DFT results

Formula, Space group, Functional, Remark, Enthalpy of mixing ΔH_mix from the C2/m end members Hf4AuZn and Ti4AuZn [meV/atom]
Hf2Ti2AuZn, Cm, DFT (r2SCAN), doubtful: it includes the strain energy of another functional's geometry, 11.98